We ran HISS on a Si vacancy near the interface of SiO2 on 4H-SiC(11-20) (site coordinated to 4 C in the 4H-SiC layer, at a distance of 2.2 Å from interface 2) (remark: one site in one model; one charge is only metastable; the defect moves or rebonds away from this site; includes a wider rearrangement of the stack; the same calculation in HSE06 missed its lab check) and found that its position of the -1/-2 charge transition level relative to the valence-band maximum of 4H-SiC is 3.71 eV.